{"formula": "triclinic MgGaIrO5", "sg": "P-1", "xc": "DFT (r2SCAN)", "magnetic moment per atom [Bohr magnetons per atom]": 0.00}
{"formula": "triclinic SrAlS2", "sg": "P-1", "xc": "the learned potential PET-MAD, at its own relaxed structure and not DFT's", "MLIP-relaxed volume [A^3/atom]": 26.92, "MLFF-predicted E_form after MLFF relaxation [eV/atom]": -1.675, "ΔE_MLIP vs. competing phases (all phases MLIP-relaxed) [meV/atom]": 148}
{"formula": "monoclinic Pd5Te", "sg": "C2/m", "xc": "anisotropic Eliashberg theory in r2SCAN", "anisotropic Eliashberg Tc (r2SCAN) [K]": 0.0, "observed": "Pd5Te (phase not stated): superconducting temperature 0.4 K"}
{"formula": "Fe3O4", "sg": "Cc", "case": "transition: Néel", "xc": "HSE06 fit to orders, Monte Carlo", "Néel temperature from HSE06 energy mapping [K]": 501}
{"formula": "tetragonal ordered Sr0.5Ca0.5Cl2F8", "sg": "P422", "xc": "r2SCAN+rVV10", "bulk modulus K [GPa]": 18}
{"formula": "trigonal CoPtSn2", "sg": "P-3m1", "xc": "DFT (PBEsol)", "volume per atom [A^3/atom]": 18.1}
{"formula": "trigonal V10Si6B", "sg": "P-31m", "xc": "DFT (r2SCAN)", "volume per atom [A^3/atom]": 12.4}
{"formula": "cubic CoZn2", "sg": "Fm-3m", "case": "treated as non-magnetic", "xc": "DFT (r2SCAN)", "volume per atom [A^3/atom]": 14.4}